First-principles data

Ag2BiGaSe4 (P-1, #2), P-1-ordered; PET-MAD-S 1.6 (machine-learned potential); volume: 26.7 Å³ per atom